Calculated properties

[rev-vdW-DF2] amorphous SiO2 surface with 4.1 OH groups per nm², band of the torsion of OH bonded to Si (mixed with the motion of the slab's own bonds; skeletal bend at Si bonded to four O; one mode per cell) at the reacting site before the step O-H* + (O)2Hf(NEtMe)2* → (O)3Hf(NEtMe)* + HNEtMe (earlier: Hf(NEtMe)4 binds at O-H and loses NEtMe as HNEtMe, then the grafted group loses NEtMe as HNEtMe to another O-H), supercell cross-section 1.5 nm² (remark: not checked against measurements; one small patch, and a learned potential made the glass; less sure, as it couples to atoms that were held): infrared intensity I_⊥ (per cell, field perpendicular to the surface plane) = 9.1 km/mol
[DFT (PBEsol)] Si(001)-(2×1):H surface (termination intact outside the sites involved), band of the Ge-N stretch of NH2 bonded to Ge (mixed with the wag of NH2 bonded to Ge; one mode per cell) at the reacting site after the step NH3(g) → NH2* + H* (at the two atoms of one dimer (bare Ge and bare Ge)), supercell cross-section 2.4 nm² (remark: not checked against measurements; the product may have lower forms): infrared intensity I_⊥ (per cell, field perpendicular to the surface plane) = 0.1 km/mol
[DFT (PBEsol)] NH2/NH-terminated β-Si3N4(0001) (6.0 NH2 nm⁻², 6.0 NH nm⁻²), band of the rock of NH2 bonded to Si (the higher in wavenumber of 2 such; 4 modes per cell) at the reacting site after the step N-MoF5* + N2H4 → N-MoF4(NHNH2)* + HF (earlier: MoF6 binds at N-H and loses F as HF; one surface proton had also moved), supercell cross-section 1.5 nm² (remark: not checked against measurements; the product may have lower forms): infrared intensity I_⊥ (per cell, field perpendicular to the surface plane) = 15 km/mol